First-principles data

## non-crystalline In–Ga–Zn oxide with [In]:[Ga]:[Zn] = 1:1:2, In atom (bonded to 5 O; 3.80 Å from the defect) at interstitial H (charge -1; as H on metal; nearest metals Zn at 1.7 Å, In at 2.0 Å, Zn at 2.5 Å, Ga at 3.1 Å and Zn at 3.1 Å)
LAK on r2SCAN geometries results
remark: such values missed their lab check, which had only other elements; a learned potential made the glass; usually not the lowest form at this charge; the sign means little, as η is near 1
¹¹⁵In nuclear quadrupole coupling constant (C_Q): 182 MHz

## vacuum-separated ZrO₂ (011) slab containing 8 cation layers and constructed from the monoclinic structure (space group P21/c), double-sided H₂O adsorption, 2 per side per 38 Å² cell
one-shot HSE06 on r2SCAN+rVV10 orbitals and geometries results
remark: the same calculation in r2SCAN+rVV10 missed its lab check
surface energy γ (mean of both faces, relative to the crystal and free H2O at 0 K): 0.14 J/m²
binding energy per adsorbed H₂O relative to the pristine film (negative for favorable binding): -1.587 eV

## Al,Ta-codoped polar orthorhombic ZrO₂ (Pca2₁) with 6.25% Al and 6.25% Ta on the cation sites, cell and ions relaxed to zero stress, single Zr₂₈Al₂Ta₂O₆₄ SQS cell
HSE results
εr^S (static, mean): 26.6
static dielectric tensor component ε11 at fixed strain, with 1 along the long axis a: 20.5
ε22^S (static): 28.9
εc at fixed strain (static, polar axis): 30.3

## gas-phase dissociative electron attachment e⁻ + SiPh → Si + Ph⁻
ωB97M-V//ωB97X-D3(BJ) results
remark: not checked against measurements
thermochemical threshold at 0 K: 2.46 eV

## Si(100)-(2×1):Cl with one Cl on each dimer atom, etch step (*Ge)SiCl3 + Cl(g) → *Ge• + SiCl4(g) (Cl• breaking the last Si-Ge back bond, from the Si side; once the site has reacted with 2 Cl2; Ge in place of three of the site's Si neighbours), simulation cell with a 1.18 nm² cross-section parallel to the surface
HSE06-D3(BJ)//r2SCAN+rVV10 with a ωB97M-V cluster correction results
remark: r2SCAN+rVV10 missed its lab check on barriers; a lower path may exist; includes the strain of a crowded layer; other bonds change too; semilocal DFT tends to lower or remove radicals' barriers
Ea,rev (from the adsorbed products): 5.23 eV

## polar orthorhombic (Pca21) Hf0.5Zr0.5O2 with Y on 6.25% of the cation sites and compensating vacancies on 1.56% of the O sites, clamped to the polar phase's (001) plane at -3% biaxial strain, in its own lowest orientation, one quasi-random Hf15Zr15Y2O63 cell
r2SCAN+rVV10 results
effective coordination number of Y: 6.3
mean bond length of yttrium atoms: 2.248 Å
effective coordination number of Hf: 6.7
mean bond length of hafnium atoms: 2.122 Å
effective coordination number of Zr: 6.6
mean bond length of zirconium atoms: 2.133 Å

## a-HfO₂ with a surface OH coverage of 6.7 per nm², reaction OH* + EtSH → SEt* + H2O (EtSH = ethanethiol), at a gas pressure of 10 Pa, in a 1.19 nm² simulation cell
transition-state theory on r2SCAN+rVV10 results
remark: not checked against measurements; one patch of a glass that a learned potential made
−kB d ln k_des/d(1/T) of the gaseous product at 250 °C: 0.87 eV
log10 of the prefactor of desorption of the gaseous product in s⁻¹ at 250 °C: 16.3
log10 k in s⁻¹ for the product desorption step at 250 °C: 8.0

## process Mo(NH₂)Br₄(a) → Mo(HBr)(NH)Br₃(a) on a β-Mo₂N(001) slab terminated by Mo/N
rev-vdW-DF2 results
remark: this method missed its lab check
energy barrier for the surface reaction from the adsorbed initial state: 1.69 eV